Task: estimate the r2SCAN+rVV10 shifted to the HSE06 gap result for Na2TlSn2Cl7 (Imm2).
Answer: refractive index at 589 nm (along a) 2.36, refractive index at 589 nm (along b) 2.08 and refractive index at 589 nm (along c) 2.15